Simulation summary

AlAsIn3P2Sb (Cm, no. 8)
functional: LDA
remark: doubtful: it includes the strain energy of another functional's geometry
energy of mixing from In3AlP2As2 and In3AlP2Sb2 in the Cmm2 structure: 8.382 meV/atom